At the GGA-PBEsol level, InGaAl2P4 in Pm (1 + 1 superlattice) shows an average bond length from Ga to its 4 closest atoms of 2.388 Å and an average bond length from In to its 4 closest atoms of 2.508 Å.

According to GGA-PBEsol, AlAs4GaIn2 in Pm, monoclinic (superlattice, 3/3 stacking) has an average bond length from Ga to its 4 closest atoms of 2.466 Å and an average bond length from Al to its 4 closest atoms of 2.464 Å.